According to HSE06 ΔSCF on r2SCAN geometries, a pair made of a phosphorus-on-sulfur substitution and the hydrogen interstitial in 2H-molybdenum disulfide in P6₃/mmc (2H polytype, at the measured lattice, charge 0, atom: P with 1 H at 1.40 Å, 3 Mo at 2.37 Å and 1 S at 2.96 Å, part of the defect) (remark: such values missed their lab check, which had only other elements) has a P 2p XPS chemical shift vs. P on the S site (q = -1) of 1.61 eV.
At the transition-state theory on rev-vdW-DF2//r2SCAN+rVV10 level, the reaction O-H* + Ru(EtCp)2 → O-Ru(EtCp)* + EtCpH (Ru(EtCp)2 = bis(ethylcyclopentadienyl)ruthenium) at a full inhibitor layer of acetylacetone (enol) (bound by Hacac + OH* → C5H7O2* + H2O; 3.0 per nm²), less one molecule per cell, on hydroxylated ZrO₂(1̄11) in the monoclinic phase, with 4.5 bridging OH/nm² (supercell area 1.33 nm², p_gas = 10 Pa) (remark: not checked against measurements; no saddle was found; the products lie above the transition state; the reference layer relaxed to a lower form; with estimated vibrations) shows a decadic logarithm of the reaction probability per incident molecule at 250 °C of -19.4.
According to r2SCAN ΔSCF on r2SCAN+rVV10 geometries, a surface Ta atom (bonded to 6 O; 2.8 Å below the surface's top heavy atom; one of 3 alike) of amorphous Ta2O5 with 4.7 OH per nm² (remark: its lab check passed, but had no case like this; one small patch, and a learned potential made the glass; the surface is metastable, as it has a lower form; its calibration, in a metal, may not carry over; less sure for a transition metal in a compound) has a Ta 4f7/2 XPS binding energy on the vacuum scale with single-line experimental calibration of 30.89 eV.
At the DD-PBE0 level, (H₂)_i in a-InGaO (In:Ga = 2:1) (mean of sites neighboring voids, εF at the CBM, chemical potential set by H₂ gas) (remark: a learned potential made the glass; not checked against measurements) shows a formation energy of molecular H₂ (q = 0) of 0.35 eV.
According to binary-encounter-Bethe (BEB) theory on Hartree-Fock orbitals with an ωB97M-V threshold, gaseous ZnBrI (name: bromoiodozinc) (remark: not checked against measurements) has a total ionisation cross section σ_ion for 70 eV electrons of 11.6 Å², a total ionisation cross section σ_ion for 100 eV electrons of 10.8 Å², a total ionisation cross section σ_ion for 200 eV electrons of 8.32 Å², a total ionisation cross section σ_ion for 500 eV electrons of 4.93 Å² and a total ionisation cross section σ_ion for 1000 eV electrons of 3.04 Å².
According to RPBE//rev-vdW-DF2, SiH₂F(ads) → SiHF(ads) + H(ads) on tetragonal MoSi₂(110) (Mo/Si termination) has an activation barrier relative to the adsorbed reactant of 0.36 eV.
According to PBE0-D3(BJ)//ωB97X-D3(BJ), the gas-phase dissociative ionization e⁻ + NiF(acac) → Ni(acac)⁺ + F + 2 e⁻ (acac: acetylacetonato) (remark: not checked against measurements) has a thermochemical threshold Eth(0 K) of 11.73 eV.
According to transition-state theory on rev-vdW-DF2//r2SCAN+rVV10, the reaction MoCl5 → MoCl4* + Cl* at a full inhibitor layer of dichlorodimethylsilane (bound by SiMe2Cl2 + H* → SiC2H6Cl* + HCl; 3.6 per nm²) on amorphous Al2O3 with 7.2 OH per nm² (1.11 nm² cell, gas at 10 Pa) (remark: not checked against measurements; a surface atom is drawn up, over an unknown barrier; an inhibitor lifts off the surface, over an unknown barrier; from a constrained structure, not a true saddle; includes a rearrangement of the surface; one patch of a glass that a learned potential made; other bonds change too; the final products' energy is unknown; the slab has a lower form; the top may be a constrained point on the way into the layer; with estimated vibrations) has a common logarithm of the net per-site reaction rate in s⁻¹ at 250 °C, competition from other reactions ignored of -30.9, a common logarithm of the net per-site reaction rate in s⁻¹ at 400 °C, competition from other reactions ignored of -24.5 and a common logarithm of the net per-site reaction rate in s⁻¹ at 550 °C, competition from other reactions ignored of -20.5.
At the ωB97M(2)//PBE0-D3(BJ) level, the gas-phase reaction AsH2(OMe) → AsH + MeOH (remark: not checked against measurements; the products need a change of spin) shows a ΔH‡_298K for a single step of 213.1 kJ mol⁻¹.
According to LAK on r2SCAN geometries, an In atom (bonded to 6 O; 3.78 Å from the defect) (the lower in coupling of 2 such) at an O vacancy holding two H (charge +2; as one H on metal and a hydroxyl; the missing O was bonded to 2 In, 1 Ga and 1 Zn; nearest metals In at 1.6 Å, Ga at 2.4 Å, In at 2.5 Å, Zn at 2.8 Å and In at 3.7 Å) in amorphous oxide with a metal composition of In:Ga:Zn = 4:1:1 (remark: such values missed their lab check, which had only other elements; a learned potential made the glass) has a quadrupole coupling constant C_Q of ¹¹⁵In of -125 MHz.
According to r2SCAN+rVV10, In-substituted polar orthorhombic HfO₂ with In on 6.25% of cation sites and 1.56% of the O sites vacant to compensate it ((001)-oriented film at -2% biaxial strain, single Hf₃₀In₂O₆₃ special quasirandom structure) has a mass per unit volume of 10.556 g cm⁻³ and an effective phonon frequency of the polar modes of 326 cm-1.
According to LAK with a full core hole on r2SCAN geometries, an O atom (neighbours In at 1.99 Å (which has 5 O), In at 2.06 Å (5 O), In at 2.17 Å (6 O)) in amorphous ternary oxide containing indium and gallium in a mole ratio of 3 to 1 (non-defective cell, melt-quench realization 4, spectrum broadened by 1 eV, photon energies calibrated using the experimental ZnO peak) (remark: such values missed their lab check; a learned potential made the glass) has an O K-edge XANES onset energy at σ = 0.25 Mb of 530.94 eV, an O K-edge XAS intensity-weighted average energy (IWAE, 528–548 eV) of 538.36 eV, an O K-edge XANES peak energy (peak 1 of 2) of 533.2 eV and an O K-edge XAS peak position (peak 2 of 2) of 538.7 eV.
At the r²SCAN level, Cl bound to the Ru vacancy in cubic RuAl (ruthenium aluminide) in Pm3̄m (Cl adjacent to 8 Al and 3 Ru, including the cost of creating the vacancy, HCl as Cl source with H₂ as by-product, elemental reservoir for the removed Ru) (remark: not checked against measurements) shows a heat of solution without zero-point correction of 3.87 eV and a heat of solution with zero-point correction of 3.85 eV.
At the B2GP-PLYP-D3(BJ)//ωB97X-D3(BJ) level, the gas-phase dissociative ionization e⁻ + PH2(NEt2) → PH2⁺ + NEt2 + 2 e⁻ (remark: not checked against measurements) shows a thermochemical threshold Eth(0 K) of 12.50 eV.
According to PBEsol ΔSCF on r2SCAN+rVV10 geometries, a surface Si atom (bonded to 3 Si, and to Mo of the adsorbate; 0.1 Å above the adsorbate-free surface's top heavy atom) beside the adsorbed product of the step Si-H* + Mo(NtBu)2(NMe2)2 → Si-Mo(NtBu)2(NMe2)* + HNMe2 on 2×1-reconstructed Si(100) slab with both atoms of every dimer singly H-terminated (adsorbate coverage of 0.85 per nm²) (remark: its lab check passed, but had no case like this; the product may have lower forms) has a Si 2p3/2 binding energy (referenced to the vacuum level of the adsorbate-free surface, calibrated to one measured line) of 103.87 eV and a ΔBE(Si 2p3/2) vs. the substrate peak of -0.12 eV.
At the HSE06 on r2SCAN+rVV10 geometries level, HfO₂ in the antipolar Pbca structure with a cation-site Si doping level of 6.25% (lattice-matched to the polar phase's (111) plane under 0% biaxial strain, own minimum-energy orientation, cation disorder from a single Hf₃₀Si₂O₆₄ SQS) (remark: not checked against measurements) shows an offset of the highest occupied level from that of the polar Pca2_1 film, aligned at the anions of 0.16 eV and a ΔEC relative to the polar Pca21 film (aligned at the anions) of -0.41 eV.